{"formula": "CaAg₂RuF₈", "sg": "P2/m, no. 10", "xc": "DFT (r2SCAN)", "elastic stiffness C44 [GPa]": 16.4, "elastic stiffness C55 [GPa]": 15.5, "elastic stiffness C66 [GPa]": 24.6, "elastic stiffness C15 [GPa]": -8.9, "elastic stiffness C25 [GPa]": -3.5, "elastic stiffness C35 [GPa]": -7.3}